First-principles data

| Compound | Case | Method | Remark | Activation energy E$_{a}$ (reference: reactants adsorbed separately) [eV] |
|---|---|---|---|---|
| the reaction Ru(EtCp)(dmpd)* + O* → Ru(dmpd)* + cyclo[C(CH2CH3)(O)CHCHCHCH]* on Ru(10-15) | dmpd: 2,4-dimethylpentadienyl | RPBE//rev-vdW-DF2 | the saddle is only one stage's, and another may be higher; a lower path, on which other bonds change too, may exist; the barrier may be far too high, as the path may not begin at the reactant's lowest pose; DFT didn't follow the whole path | 3.10 |
| MoO$_{2}$Br$_{2}$* + SiH$_{3}$* → MoO$_{2}$Br* + SiH$_{3}$Br* on Mo(111) | - | optB88-vdW//rev-vdW-DF2 | the same calculation in rev-vdW-DF2 missed its lab check; only an estimate, as no saddle converged | 2.03 |